Simulation summary

formula  space group  case  functional  calculated band gap [eV]
C<sub>4</sub>H<sub>5</sub>IN<sub>2</sub>O  P-1  (010) in-plane biaxial strain of -4.5%  DFT (LDA)  3.23